Relaxed structures from a DFT study of interstitial Cu at the threading edge (a-type) dislocation in ZnO (P63mc)

They can include metastable forms and reference structures, such as a clean host or a free molecule. Learned potentials proposed many of the starting structures, and made any amorphous part.

The defect in the dipole's cell (CuO340Zn340, charge +1), relaxed in r2SCAN:
681
Lattice="27.3351 0 0 1.646 28.0585 -0.0001 0 0 10.4225" pbc="T T T"
Zn 19.611 0.193 0.001
Zn 21.332 14.082 0
Zn 19.836 17.025 0.018
Zn 18.577 20.207 0.016
Zn 27.101 20.31 0
Zn 15.543 20.377 0.003
Zn 22.941 25.501 0.022
Zn 19.54 25.564 0.015
Zn 26.402 25.661 0.015
Zn 21.407 19.651 0.138
O 27.663 8.602 1.95
O 3.381 8.842 1.941
O 11.996 8.88 1.942
O 6.221 9.241 1.927
O 9.161 9.259 1.924
O 25.97 11.391 1.947
O 1.651 11.644 1.942
O 13.723 11.71 1.946
O 4.595 11.969 1.934
O 10.776 11.995 1.934
O 7.684 12.119 1.938
O 24.395 14.161 1.944
O 27.397 14.441 1.941
O 3.04 14.74 1.946
O 12.326 14.779 1.946
O 6.114 14.909 1.946
O 9.248 14.919 1.947
O 22.834 16.884 1.928
O 25.834 17.198 1.937
O 24.159 19.732 1.851
O 25.165 23.078 1.913
O 19.614 0.168 1.993
O 22.986 0.179 1.992
O 16.22 0.286 1.985
O 26.445 0.339 1.978
O 2.562 0.519 1.976
O 12.791 0.49 1.98
O 5.989 0.674 1.98
O 9.376 0.665 1.981
O 17.945 2.927 1.977
O 21.305 2.882 1.977
O 24.683 2.923 1.976
O 0.784 3.07 1.971
O 14.553 3.065 1.975
O 4.24 3.277 1.975
O 11.12 3.284 1.978
O 7.684 3.473 1.99
O 19.654 5.637 1.967
O 22.979 5.625 1.966
O 16.324 5.725 1.966
O 26.328 5.695 1.964
O 2.394 5.863 1.962
O 12.954 5.893 1.964
O 5.854 6.167 1.975
O 9.505 6.191 1.977
O 21.327 8.429 1.958
O 18.152 8.501 1.958
O 24.513 8.461 1.955
O 15.03 8.664 1.954
O 19.783 11.302 1.955
O 22.886 11.269 1.953
O 16.731 11.486 1.955
O 21.33 14.093 1.952
O 18.313 14.303 1.959
O 15.318 14.548 1.953
O 19.871 17.101 1.973
O 16.903 17.384 1.964
O 1.471 17.531 1.957
O 13.888 17.584 1.958
O 4.544 17.699 1.955
O 10.81 17.719 1.955
O 7.676 17.759 1.954
O 21.422 19.9 2.006
O 18.571 20.216 1.981
O 27.13 20.319 1.973
O 15.539 20.383 1.967
O 2.906 20.467 1.962
O 6.072 20.545 1.96
O 12.431 20.497 1.961
O 9.262 20.556 1.96
O 20.912 22.791 1.968
O 17.576 23.019 1.971
O 28.399 23.136 1.956
O 4.353 23.248 1.965
O 14.264 23.181 1.972
O 7.655 23.299 1.966
O 10.959 23.277 1.968
O 22.937 25.463 2.026
O 19.522 25.566 2.008
O 26.431 25.685 2.004
O 2.545 25.85 1.979
O 16.088 25.777 1.985
O 12.69 25.947 1.978
O 5.951 25.982 1.975
O 9.322 26.016 1.975
Cu 24.429 21.473 2.104
Zn 19.613 2.059 2.6
Zn 23 2.074 2.599
Zn 16.215 2.174 2.597
Zn 26.437 2.222 2.594
Zn 2.559 2.403 2.592
Zn 12.786 2.377 2.594
Zn 6.003 2.567 2.593
Zn 9.362 2.559 2.594
Zn 17.968 4.805 2.594
Zn 21.312 4.76 2.595
Zn 24.668 4.803 2.592
Zn 0.73 4.944 2.589
Zn 14.602 4.941 2.59
Zn 4.179 5.149 2.591
Zn 11.176 5.158 2.592
Zn 7.684 5.378 2.594
Zn 19.719 7.502 2.597
Zn 22.93 7.491 2.595
Zn 16.539 7.581 2.595
Zn 26.132 7.554 2.592
Zn 1.94 7.685 2.588
Zn 13.432 7.715 2.589
Zn 4.962 7.88 2.586
Zn 10.423 7.901 2.586
Zn 21.325 10.281 2.598
Zn 24.469 10.313 2.594
Zn 18.196 10.351 2.598
Zn 15.142 10.517 2.591
Zn 27.567 10.452 2.589
Zn 3.247 10.688 2.58
Zn 12.138 10.728 2.579
Zn 6.183 11.069 2.594
Zn 9.197 11.085 2.593
Zn 19.754 13.138 2.603
Zn 22.887 13.107 2.598
Zn 25.993 13.231 2.588
Zn 16.722 13.334 2.594
Zn 1.662 13.49 2.583
Zn 13.731 13.563 2.584
Zn 4.636 13.805 2.59
Zn 10.741 13.832 2.591
Zn 7.686 13.951 2.597
Zn 21.289 15.907 2.608
Zn 24.441 15.985 2.586
Zn 18.272 16.138 2.609
Zn 27.439 16.274 2.591
Zn 15.311 16.399 2.594
Zn 3.074 16.583 2.594
Zn 12.3 16.623 2.594
Zn 6.132 16.752 2.597
Zn 9.231 16.763 2.597
Zn 25.824 19.005 2.611
Zn 16.972 19.235 2.606
Zn 1.423 19.379 2.593
Zn 13.942 19.435 2.599
Zn 4.519 19.549 2.597
Zn 7.672 19.612 2.595
Zn 10.829 19.571 2.596
Zn 19.137 22.014 2.604
Zn 15.873 22.221 2.595
Zn 26.86 22.177 2.615
Zn 2.743 22.322 2.591
Zn 6.019 22.407 2.591
Zn 9.302 22.417 2.592
Zn 12.586 22.353 2.592
Zn 21.191 24.664 2.615
Zn 24.729 24.842 2.622
Zn 17.743 24.882 2.605
Zn 28.204 25.001 2.591
Zn 4.283 25.118 2.592
Zn 10.988 25.147 2.594
Zn 14.343 25.05 2.596
Zn 7.646 25.169 2.593
Zn 22.943 27.387 2.609
Zn 19.53 27.462 2.607
Zn 26.404 27.57 2.598
Zn 2.527 27.731 2.595
Zn 16.099 27.661 2.599
Zn 12.688 27.83 2.595
Zn 5.958 27.864 2.592
Zn 9.327 27.895 2.596
Zn 22.788 18.633 2.676
Zn 19.84 18.91 2.659
Zn 7.697 8.389 2.768
Zn 22.063 21.538 2.847
O 1.935 7.691 4.549
O 4.951 7.882 4.541
O 10.441 7.896 4.54
O 3.25 10.694 4.545
O 12.132 10.726 4.545
O 6.205 11.015 4.541
O 9.178 11.033 4.54
O 4.65 13.786 4.548
O 10.725 13.811 4.549
O 7.685 13.927 4.549
O 24.448 16.003 4.543
O 19.618 2.063 4.589
O 23.001 2.083 4.587
O 16.22 2.182 4.585
O 26.431 2.236 4.581
O 2.552 2.417 4.581
O 12.79 2.388 4.584
O 5.996 2.564 4.587
O 9.366 2.556 4.588
O 17.973 4.814 4.575
O 21.314 4.771 4.575
O 24.665 4.818 4.572
O 0.724 4.961 4.57
O 14.607 4.952 4.573
O 4.178 5.165 4.577
O 11.173 5.17 4.579
O 7.679 5.334 4.596
O 19.722 7.508 4.564
O 22.929 7.5 4.562
O 16.546 7.583 4.559
O 26.127 7.563 4.557
O 13.441 7.713 4.551
O 7.703 8.065 4.6
O 21.325 10.287 4.561
O 24.471 10.319 4.557
O 18.195 10.352 4.561
O 15.139 10.51 4.556
O 27.571 10.454 4.552
O 19.753 13.144 4.563
O 22.89 13.117 4.559
O 26.001 13.239 4.551
O 16.716 13.33 4.56
O 1.66 13.502 4.551
O 13.721 13.555 4.553
O 21.295 15.922 4.559
O 18.284 16.142 4.57
O 27.4 16.322 4.559
O 15.314 16.393 4.564
O 3.07 16.576 4.559
O 12.294 16.612 4.559
O 6.131 16.741 4.558
O 9.226 16.751 4.558
O 22.824 18.689 4.59
O 19.923 18.929 4.598
O 25.681 19.149 4.562
O 17.016 19.231 4.576
O 1.383 19.378 4.564
O 13.959 19.427 4.571
O 4.502 19.543 4.568
O 7.667 19.608 4.566
O 10.832 19.564 4.567
O 19.261 21.993 4.616
O 26.707 22.146 4.601
O 15.912 22.215 4.593
O 2.693 22.314 4.582
O 6.001 22.407 4.576
O 9.3 22.418 4.575
O 12.597 22.351 4.58
O 21.213 24.618 4.625
O 24.725 24.759 4.618
O 17.763 24.869 4.603
O 28.185 24.978 4.59
O 4.269 25.119 4.583
O 14.354 25.052 4.588
O 7.64 25.175 4.58
O 10.99 25.152 4.581
O 22.952 27.371 4.605
O 19.542 27.456 4.603
O 26.393 27.566 4.593
O 2.515 27.737 4.586
O 16.108 27.665 4.591
O 12.693 27.836 4.586
O 5.949 27.87 4.583
O 9.325 27.901 4.584
O 22.498 21.497 4.713
Zn 5.898 6.204 5.144
Zn 9.455 6.231 5.142
Zn 19.616 0.19 5.215
Zn 22.984 0.21 5.213
Zn 16.219 0.306 5.208
Zn 26.444 0.368 5.209
Zn 2.562 0.542 5.2
Zn 12.789 0.509 5.202
Zn 5.988 0.683 5.199
Zn 9.376 0.674 5.199
Zn 17.943 2.947 5.2
Zn 21.304 2.906 5.204
Zn 24.683 2.95 5.197
Zn 0.786 3.096 5.193
Zn 14.55 3.084 5.194
Zn 4.244 3.301 5.189
Zn 11.115 3.305 5.19
Zn 7.684 3.455 5.192
Zn 19.651 5.648 5.193
Zn 22.98 5.639 5.192
Zn 16.317 5.732 5.184
Zn 26.334 5.708 5.182
Zn 2.412 5.875 5.166
Zn 12.934 5.899 5.166
Zn 21.327 8.429 5.198
Zn 18.152 8.496 5.197
Zn 24.514 8.461 5.194
Zn 27.663 8.597 5.189
Zn 15.033 8.653 5.19
Zn 3.372 8.841 5.185
Zn 12.01 8.873 5.185
Zn 6.242 9.196 5.198
Zn 9.152 9.215 5.195
Zn 19.779 11.293 5.206
Zn 22.889 11.264 5.203
Zn 25.978 11.387 5.196
Zn 16.722 11.474 5.197
Zn 1.654 11.643 5.188
Zn 13.717 11.698 5.189
Zn 4.612 11.945 5.188
Zn 10.764 11.972 5.188
Zn 7.686 12.1 5.197
Zn 21.328 14.083 5.216
Zn 24.409 14.158 5.201
Zn 18.298 14.287 5.205
Zn 15.301 14.533 5.196
Zn 27.401 14.457 5.191
Zn 3.057 14.723 5.194
Zn 12.311 14.762 5.195
Zn 6.122 14.896 5.199
Zn 9.244 14.907 5.199
Zn 22.851 16.865 5.226
Zn 19.865 17.074 5.228
Zn 25.799 17.266 5.193
Zn 16.889 17.372 5.211
Zn 1.482 17.518 5.206
Zn 13.877 17.57 5.206
Zn 4.551 17.688 5.206
Zn 10.804 17.71 5.204
Zn 7.677 17.754 5.204
Zn 24.078 20.051 5.22
Zn 18.575 20.209 5.243
Zn 27.128 20.296 5.223
Zn 15.547 20.372 5.217
Zn 2.899 20.455 5.215
Zn 6.07 20.544 5.207
Zn 12.434 20.493 5.209
Zn 9.263 20.556 5.206
Zn 17.621 23.009 5.242
Zn 28.368 23.13 5.245
Zn 14.278 23.184 5.214
Zn 4.338 23.252 5.211
Zn 7.652 23.307 5.205
Zn 10.963 23.284 5.206
Zn 22.929 25.484 5.228
Zn 19.526 25.577 5.222
Zn 26.442 25.714 5.217
Zn 16.091 25.79 5.212
Zn 2.542 25.867 5.207
Zn 5.949 25.995 5.202
Zn 9.322 26.027 5.202
Zn 12.691 25.959 5.204
Zn 21.014 22.778 5.336
Zn 21.427 19.861 5.352
Zn 25.17 23.046 5.369
O 6.22 9.242 7.138
O 9.16 9.259 7.135
O 4.593 11.971 7.146
O 10.776 11.996 7.145
O 7.682 12.12 7.15
O 19.618 0.167 7.205
O 22.992 0.176 7.203
O 16.227 0.277 7.199
O 26.428 0.313 7.196
O 2.552 0.505 7.189
O 12.797 0.481 7.193
O 5.985 0.667 7.192
O 9.377 0.66 7.194
O 17.946 2.926 7.188
O 21.308 2.881 7.19
O 24.685 2.922 7.186
O 0.778 3.061 7.184
O 14.555 3.061 7.187
O 4.236 3.272 7.188
O 11.122 3.279 7.19
O 7.683 3.47 7.203
O 19.655 5.637 7.179
O 22.98 5.626 7.178
O 16.325 5.725 7.177
O 26.329 5.696 7.175
O 2.391 5.861 7.174
O 12.955 5.892 7.176
O 5.852 6.166 7.187
O 9.505 6.188 7.188
O 21.329 8.432 7.17
O 18.154 8.503 7.17
O 24.514 8.465 7.167
O 27.662 8.607 7.162
O 15.03 8.665 7.165
O 3.378 8.845 7.154
O 11.996 8.88 7.154
O 19.787 11.309 7.168
O 22.887 11.277 7.165
O 25.968 11.402 7.159
O 16.732 11.488 7.165
O 1.645 11.657 7.155
O 13.722 11.711 7.158
O 21.336 14.113 7.168
O 24.395 14.183 7.156
O 18.316 14.307 7.169
O 15.318 14.55 7.165
O 27.383 14.475 7.158
O 3.036 14.745 7.157
O 12.326 14.78 7.158
O 6.112 14.91 7.159
O 9.247 14.921 7.158
O 22.848 16.922 7.166
O 19.88 17.109 7.182
O 25.793 17.284 7.154
O 16.905 17.387 7.178
O 1.464 17.541 7.168
O 13.89 17.585 7.169
O 4.537 17.7 7.168
O 10.81 17.72 7.166
O 7.673 17.761 7.167
O 24.115 20.124 7.157
O 18.597 20.214 7.198
O 27.113 20.318 7.173
O 15.561 20.378 7.179
O 2.882 20.462 7.177
O 6.062 20.544 7.173
O 12.439 20.496 7.174
O 9.261 20.555 7.172
O 24.828 22.857 7.232
O 17.677 22.979 7.223
O 28.269 23.084 7.21
O 4.308 23.231 7.187
O 14.296 23.168 7.192
O 7.643 23.293 7.182
O 10.965 23.272 7.183
O 19.549 25.549 7.216
O 22.94 25.481 7.218
O 26.394 25.624 7.198
O 2.518 25.822 7.191
O 16.108 25.758 7.199
O 12.697 25.939 7.191
O 5.939 25.971 7.187
O 9.32 26.01 7.188
O 21.448 20.009 7.269
O 21.141 22.758 7.304
Zn 22.832 18.733 7.748
Zn 19.614 2.057 7.811
Zn 23.005 2.069 7.81
Zn 16.217 2.168 7.808
Zn 26.431 2.204 7.807
Zn 2.554 2.393 7.803
Zn 12.789 2.371 7.805
Zn 6.001 2.562 7.804
Zn 9.363 2.556 7.805
Zn 17.968 4.804 7.805
Zn 21.314 4.758 7.806
Zn 24.67 4.801 7.803
Zn 0.727 4.937 7.8
Zn 14.603 4.939 7.801
Zn 4.176 5.146 7.802
Zn 11.177 5.156 7.803
Zn 7.683 5.376 7.805
Zn 19.72 7.503 7.808
Zn 22.931 7.492 7.806
Zn 16.54 7.582 7.805
Zn 26.132 7.555 7.803
Zn 1.938 7.685 7.799
Zn 13.432 7.714 7.8
Zn 4.96 7.881 7.797
Zn 10.423 7.9 7.797
Zn 21.327 10.285 7.809
Zn 24.469 10.317 7.806
Zn 18.199 10.355 7.809
Zn 15.144 10.518 7.801
Zn 27.565 10.457 7.799
Zn 3.241 10.694 7.79
Zn 12.138 10.728 7.79
Zn 6.18 11.069 7.806
Zn 9.197 11.085 7.804
Zn 19.76 13.149 7.811
Zn 22.89 13.117 7.807
Zn 25.99 13.244 7.798
Zn 16.726 13.338 7.804
Zn 1.647 13.508 7.792
Zn 13.731 13.564 7.796
Zn 4.631 13.808 7.802
Zn 10.74 13.833 7.802
Zn 7.684 13.952 7.808
Zn 21.301 15.932 7.825
Zn 24.449 16.008 7.804
Zn 18.284 16.147 7.811
Zn 27.398 16.324 7.794
Zn 15.315 16.402 7.806
Zn 3.061 16.589 7.806
Zn 12.302 16.626 7.805
Zn 6.127 16.754 7.808
Zn 9.23 16.765 7.808
Zn 19.93 18.936 7.835
Zn 25.695 19.133 7.778
Zn 17.007 19.238 7.823
Zn 1.383 19.388 7.819
Zn 13.958 19.438 7.808
Zn 4.501 19.553 7.808
Zn 7.667 19.615 7.806
Zn 10.833 19.574 7.806
Zn 22.836 21.631 7.752
Zn 19.331 21.96 7.816
Zn 26.609 22.118 7.805
Zn 15.931 22.213 7.8
Zn 2.667 22.315 7.805
Zn 5.995 22.406 7.802
Zn 9.3 22.418 7.802
Zn 12.602 22.352 7.802
Zn 21.228 24.658 7.846
Zn 24.693 24.746 7.814
Zn 17.77 24.859 7.816
Zn 14.355 25.042 7.808
Zn 28.175 24.964 7.815
Zn 4.269 25.107 7.805
Zn 10.991 25.144 7.806
Zn 7.641 25.165 7.805
Zn 19.539 27.448 7.817
Zn 22.951 27.384 7.822
Zn 26.389 27.519 7.818
Zn 16.106 27.647 7.81
Zn 2.517 27.709 7.807
Zn 12.691 27.824 7.806
Zn 5.953 27.856 7.804
Zn 9.326 27.891 7.807
Zn 7.696 8.391 7.98
O 22.814 18.712 9.705
O 25.69 19.127 9.746
O 19.616 2.066 9.8
O 23.004 2.081 9.798
O 16.221 2.179 9.796
O 26.429 2.226 9.792
O 2.551 2.414 9.791
O 12.79 2.385 9.794
O 5.995 2.563 9.797
O 9.366 2.554 9.798
O 17.972 4.814 9.785
O 21.314 4.77 9.786
O 24.666 4.816 9.784
O 0.724 4.957 9.781
O 14.607 4.95 9.784
O 4.178 5.163 9.788
O 11.173 5.169 9.79
O 7.679 5.334 9.806
O 19.722 7.507 9.774
O 22.929 7.499 9.773
O 16.546 7.582 9.77
O 26.128 7.562 9.768
O 1.934 7.689 9.76
O 13.44 7.711 9.762
O 4.951 7.881 9.752
O 10.44 7.895 9.752
O 7.703 8.065 9.812
O 21.327 10.286 9.772
O 24.471 10.318 9.768
O 18.195 10.351 9.771
O 15.136 10.507 9.766
O 27.571 10.453 9.762
O 3.251 10.693 9.755
O 12.131 10.726 9.757
O 6.204 11.015 9.752
O 9.177 11.033 9.751
O 19.755 13.143 9.772
O 22.892 13.116 9.767
O 25.999 13.239 9.76
O 16.709 13.321 9.769
O 1.661 13.5 9.76
O 13.718 13.554 9.765
O 4.649 13.786 9.76
O 10.724 13.811 9.76
O 7.684 13.928 9.76
O 21.302 15.926 9.777
O 24.449 16.006 9.759
O 18.259 16.12 9.774
O 27.403 16.317 9.761
O 15.306 16.392 9.776
O 3.068 16.578 9.771
O 12.291 16.613 9.771
O 6.129 16.743 9.769
O 9.224 16.752 9.769
O 19.869 18.876 9.792
O 17.008 19.233 9.795
O 1.369 19.384 9.792
O 13.957 19.429 9.781
O 4.495 19.548 9.779
O 7.663 19.61 9.777
O 10.83 19.566 9.777
O 23.063 21.8 9.804
O 19.34 21.961 9.832
O 26.613 22.132 9.797
O 15.93 22.213 9.798
O 2.662 22.32 9.792
O 5.991 22.409 9.785
O 9.298 22.42 9.785
O 12.602 22.353 9.789
O 24.702 24.77 9.811
O 17.777 24.865 9.812
O 28.169 24.978 9.806
O 4.263 25.12 9.792
O 14.359 25.052 9.798
O 7.638 25.175 9.79
O 10.991 25.153 9.792
O 19.544 27.447 9.813
O 22.95 27.383 9.821
O 26.388 27.536 9.807
O 2.513 27.73 9.795
O 16.11 27.66 9.801
O 12.694 27.834 9.796
O 5.948 27.869 9.793
O 9.325 27.901 9.795
O 21.237 24.621 9.856
Zn 24.08 20.071 10.286
Zn 24.808 22.885 10.301
Zn 22.992 0.207 10.421
Zn 16.222 0.301 10.416
Zn 26.435 0.351 10.411
Zn 2.558 0.537 10.409
Zn 12.792 0.506 10.411
Zn 5.987 0.681 10.409
Zn 9.377 0.672 10.409
Zn 17.941 2.948 10.411
Zn 21.306 2.904 10.412
Zn 24.686 2.948 10.409
Zn 0.783 3.091 10.402
Zn 14.55 3.082 10.404
Zn 4.242 3.299 10.399
Zn 11.116 3.303 10.4
Zn 7.684 3.454 10.403
Zn 19.652 5.646 10.404
Zn 22.981 5.637 10.402
Zn 16.316 5.731 10.395
Zn 26.335 5.707 10.393
Zn 2.411 5.872 10.376
Zn 12.934 5.898 10.376
Zn 5.898 6.203 10.354
Zn 9.455 6.231 10.353
Zn 21.328 8.428 10.408
Zn 18.153 8.494 10.407
Zn 24.514 8.46 10.405
Zn 27.662 8.597 10.399
Zn 15.032 8.65 10.402
Zn 3.372 8.839 10.394
Zn 12.009 8.873 10.395
Zn 6.24 9.196 10.409
Zn 9.152 9.215 10.406
Zn 19.78 11.293 10.415
Zn 22.89 11.264 10.414
Zn 25.978 11.388 10.406
Zn 16.719 11.467 10.409
Zn 1.654 11.643 10.397
Zn 13.716 11.697 10.4
Zn 4.611 11.945 10.398
Zn 10.763 11.973 10.398
Zn 7.685 12.1 10.408
Zn 24.409 14.16 10.412
Zn 18.291 14.27 10.418
Zn 15.3 14.532 10.405
Zn 27.401 14.456 10.396
Zn 3.055 14.724 10.404
Zn 12.31 14.763 10.406
Zn 6.121 14.898 10.409
Zn 9.242 14.908 10.409
Zn 22.861 16.895 10.409
Zn 25.808 17.27 10.395
Zn 16.883 17.371 10.417
Zn 1.476 17.519 10.413
Zn 13.872 17.572 10.416
Zn 4.548 17.692 10.414
Zn 10.801 17.712 10.414
Zn 7.675 17.756 10.414
Zn 2.89 20.465 10.419
Zn 6.065 20.547 10.416
Zn 12.432 20.496 10.419
Zn 9.26 20.558 10.416
Zn 21.159 22.716 10.394
Zn 17.663 22.994 10.408
Zn 28.278 23.106 10.397
Zn 4.315 23.249 10.41
Zn 14.29 23.181 10.415
Zn 7.645 23.306 10.411
Zn 10.964 23.283 10.413
Zn 16.1 25.782 10.42
Zn 2.528 25.855 10.417
Zn 5.944 25.992 10.412
Zn 9.321 26.026 10.412
Zn 12.694 25.957 10.414
